First-principles data

Calculations on H2O on GaN(0001) covered by F at three-quarters of a monolayer, counted per top Ga atom (coverage 0.95 per nm², intact) with HSE06-D3//r²SCAN+rVV10 (remark: not checked against measurements; the slab has an unscreened polarization field; a bond of the surface opens) yield an adsorption energy, negative when adsorption is favourable of -1.90 eV.

With HSE06+rVV10 on r²SCAN+rVV10 geometries, we obtain for single Rh adatom on suspended monolayer 1H (trigonal prismatic) MoS2 with one Mo site occupied by Nb (where it lands, in a periodic sheet of 81 atoms) an absolute HOMO level on the vacuum scale, atom side of -5.91 eV and a bottom empty electronic level, measured from the vacuum level on the side where the atom sits of -4.47 eV.

Calculations on the reaction O-H* + Ru(PhEt)(Et-chd) → O-Ru(PhEt)(Et-chd·H)* (Ru(PhEt)(Et-chd) = (1-ethyl-1,4-cyclohexadiene)(ethylbenzene)ruthenium) at a full inhibitor layer of (dimethylamino)trimethylsilane (bound by SiMe3(NMe2) + H* → SiC3H9* + C2H7N; 2.8 per nm²), less one molecule per cell, on amorphous SiO2 surface with an OH density of 4.1 nm⁻² (1.45 nm² cell, gas at 10 Pa) with transition-state theory on optB88-vdW//r²SCAN+rVV10 (remark: not checked against measurements; an unconfirmed saddle; one patch of a glass that a learned potential made; the product can fall back, so it assumes a further step that takes 1 s; the slab has a lower form; with estimated vibrations) yield a log10 of the site-normalized net reaction rate in s⁻¹ at 150 °C, with competing channels neglected of -12.1, a log10 of the site-normalized net reaction rate in s⁻¹ at 250 °C, with competing channels neglected of -13.0 and a log10 of the site-normalized net reaction rate in s⁻¹ at 350 °C, with competing channels neglected of -13.5.

Calculations on MoCl5 adsorbed on a full inhibitor layer of benzenethiol (bound by PhSH → C6H5* + S* + ½ H2; 2.0 per nm²) on bare Mo(110) surface (1.54 nm² cell) with r²SCAN+rVV10 (remark: not checked against measurements) yield an energy change on adsorption of the intact molecule (negative if bound) of -2.83 eV.

With r²SCAN on HSE06 geometries, we obtain for P on Si's site in HfSiO4 (I41/amd) (charge -2, spin 1/2, about C1 symmetry, nucleus: P with 3 O at 1.66 to 1.80 Å and 1 Si at 2.44 Å, part of the defect and with the most spin) (remark: this charge is never the stable one; the isotropic part lacks core polarization) an isotropic hfcc a(³¹P) of 1908 MHz and a dipolar ³¹P hyperfine coupling T (A∥ = A_iso + 2T) of 183 MHz.

With r²SCAN+rVV10, we obtain for the β-Si3N4(0001) surface with NH2 and NH densities of 6.0 and 6.0 per nm², after 4.0 HCl per nm² were adsorbed (1.50 nm² cell) a Q_Bader (mean) of added H bound to 1 N of 0.47 e and a mean H-N bond length for added hydrogen bonded to 1 N of 1.042 Å.

With transition-state theory on r²SCAN+rVV10, we obtain for H2O adsorbed on a full inhibitor layer of 3-hexyne (bound by hexyne → C6H9* + ½ H2; 2.7 per nm²) on bare Cu(111) (1.48 nm² cell) (remark: this method missed its lab check on layers' densities and losses) an activation energy of non-dissociative desorption at 250 °C (Arrhenius) of 0.30 eV, a lg(A/s⁻¹) for desorption of the undissociated molecule, T = 250 °C of 14.5, a log10 of the molecular desorption rate constant in s⁻¹ at 150 °C of 10.9, a log10 of the molecular desorption rate constant in s⁻¹ at 250 °C of 11.6, a log10 of the molecular desorption rate constant in s⁻¹ at 350 °C of 12.1 and a log10 of the molecular desorption rate constant in s⁻¹ at 450 °C of 12.4.

Calculations on an isolated Y⁰–Tc⁰ atom pair (lowest electronic state found, the interaction energy over the bare nuclei's repulsion) with scalar-relativistic r²SCAN (remark: not checked against measurements) yield a screening function φ(0.3 Å) of 0.126, a screening function φ(0.35 Å) of 0.0993, a screening function φ(0.4 Å) of 0.0808, a screening function φ(0.45 Å) of 0.0641, a screening function φ(0.5 Å) of 0.0510 and a screening function φ(0.6 Å) of 0.0340.

With HSE06 on r²SCAN geometries, we obtain for an O atom (bonded to 2 Ga and 1 Zn; to 1 In, 2 Ga and 1 Zn without the defect; 3.92 Å from the defect) at interstitial H (charge +1; as a hydroxyl; nearest metals Ga at 2.4 Å, Ga at 2.5 Å, Zn at 2.7 Å, Ga at 3.0 Å and Ga at 3.1 Å) in amorphous InGaZnO4 (remark: such values missed their lab check; a learned potential made the glass) a ¹⁷O NMR quadrupolar coupling parameter C_Q of 4.84 MHz.

With ωB97M-V without VV10//ωB97X-D3(BJ), we obtain for gaseous AlPhCl (name: chloro(phenyl)aluminium) (remark: not checked against measurements) a mean static electronic polarizability volume α′ of 17.9 Å^3.

Calculations on an unsupported (001) film with a thickness of 1.77 nm, made of NbAs (I41md) (12 atomic layers, unlike faces with the top one Nb-terminated, with 8.3 F atoms/nm² adsorbed in an ordered layer on the top face, 300 K, current along the more conductive in-plane <100> axis) with PBEsol + non-self-consistent spin-orbit coupling on rescaled r²SCAN geometries (remark: not checked against measurements) yield a width-normalized ballistic conductance of 7.98 G₀/nm, a conductance per unit cross-section in the ballistic limit of 0.353 ×10¹⁵ S/m², a Sharvin conductance per unit area relative to the bulk value of 7.60 and a (σ/τ)/(σ/τ)_bulk at equal constant τ of 6.48.

With optB86b-vdW on r²SCAN geometries, we obtain for vacancy-mediated Si diffusion in NbN (P-6m2) (on Nb's site, paired with a vacancy of Nb) (remark: not checked against measurements) a vacancy–solute binding energy, positive for attraction of 1.25 eV.